DFT results

We ran optB88-vdW//rev-vdW-DF2 on the reaction Si3H8* → SiH3SiHSiH3* + H* on Mo/Si-terminated tetragonal MoSi2(110) (remark: the same calculation in rev-vdW-DF2 missed its lab check; an adsorbate has partly split; it probably has a faster way to split) and found that its ETS − EIS, with the adsorbed reactant as initial state is 0.26 eV.

When the reaction O-H* + Ti(OiPr)4 → O-Ti(OiPr)3* + iPrOH (first ligand exchange) on hydroxylated wurtzite ZnO(0001), with 5.6 bridging OH per nm² (1.08 nm² cell) is calculated with HSE06-D3(BJ)//r2SCAN+rVV10 (remark: not checked against measurements; the polar slab has an unscreened field), the adsorption energy of the reactant before it reacts (negative values mean binding) is -2.74 eV, the reaction energy from separated reactants to separated products is -1.97 eV, the ΔE_rxn from the separated reactants to the adsorbed products, prior to desorption is -2.14 eV and the product desorption energy is 0.17 eV.

We ran LAK ΔSCF on r2SCAN geometries on an O atom (neighbours Ga at 1.92 Å (which has 5 O), Ga at 1.95 Å (3 O), Zn at 2.04 Å (4 O), Ga at 2.14 Å (6 O); 2.47 Å from the defect) at an O vacancy holding two H (charge 0; as two H on metals; the missing O was bonded to 1 In, 1 Ga and 1 Zn; nearest metals Ga at 1.7 Å, Zn at 2.1 Å, In at 2.3 Å, Ga at 3.3 Å and Ga at 3.7 Å) in amorphous mixed oxide of indium, gallium and zinc in the atomic proportions 1:4:1 (remark: not checked against measurements; a learned potential made the glass) and found that its O 1s XPS binding energy shift vs. the mean over O atoms in the defect-free film is 0.52 eV.

When F diffusion along the Σ9 (114)[1-10] symmetric tilt grain boundary in bcc Mo is calculated with r2SCAN meta-GGA (remark: this method missed its lab check), the substitutional F energy relative to the most stable F site there is 0.93 eV and the relative energy of interstitial F, referenced to the most stable F state there is 0.00 eV.

When the reaction HBr(g) → Br(surface) + 1/2 H2(g) on bare Pd(111) following bromine adsorption, 1.3 × 10¹⁴ cm⁻² Br added (0.79 nm² surface cell) is calculated with rev-vdW-DF2//r2SCAN+rVV10 (remark: r2SCAN+rVV10 missed its lab check; its electronic state is in doubt; r2SCAN+rVV10's magnetism here may be an artefact), the average reaction energy from zero to this coverage is -1.44 eV.

When P on Si's site near the interface of SiO2 on Si0.75Ge0.25(001) strained to Si (1.1 Å into the amorphous SiO2 from interface 1, at a site bonded to 4 O, Fermi level at the VBM of Si0.75Ge0.25, against black P and Si) is calculated with r2SCAN meta-GGA (remark: one site in one model; not checked against measurements), the formation energy of the defect with charge q = +1 is 3.39 eV, the formation energy of the defect with charge q = 0 is 4.71 eV and the formation energy of the defect with charge q = -1 is 4.60 eV.

When a defect pair of Zr incorporated on the Hf sublattice and Sc incorporated on the Hf sublattice (Zr_Hf–Sc_Hf) in polar orthorhombic hafnium dioxide in No. 29 (charge 0, spin 1/2, about C1 symmetry, nucleus: Zr with 7 O at 2.02 to 2.29 Å, part of the defect, 3.73 Å from the atom with the most spin) is calculated with DD-PBE0 on HSE06 geometries (remark: the electron may be partly the host's own), the quadrupole interaction constant eQV_zz/h for zirconium-91 is 20.8 MHz and the spin-up minus spin-down electron count in the atom's Voronoi cell is -0.001 electrons.

We ran PBEsol on r2SCAN geometries on Cd diffusion by exchange with a vacancy in AlOs in No. 221 (substituting for Os, as a complex with a vacant Os site) (remark: not checked against measurements; an upper bound; activation energies built on it missed their lab check) and found that its activation energy for migration in three dimensions is 3.14 eV and its highest saddle-point energy for solute jumps, relative to the most stable solute–vacancy pair is 1.87 eV.